Simulation summary

Compound	Symmetry	Case	Method	Remark	Result
V2TiSi6	C222	-	r2SCAN+D3(BJ)-ATM	-	DOS within ~0.2 eV of E_F 0.309 states/eV per atom
CuAg4	C2/m	-	HSE	-	DOS within ~0.2 eV of E_F 0.226 states/eV per atom
Ni4PdFe	C2/m	(110) slab, 12.8 Å thick film	GGA-PBEsol	-	DOS within ~0.2 eV of E_F 1.130 states/eV per atom; spin polarization ratio near the Fermi energy -68.10 %; highest spin moment of any atom 2.947 μB
Fe4Mn	Fmmm	(010) slab, 5.9 Å thick film	AM05	doubtful	DOS within ~0.2 eV of E_F 1.223 states/eV per atom; spin polarization ratio near the Fermi energy -10.15 %; highest spin moment of any atom 2.581 μB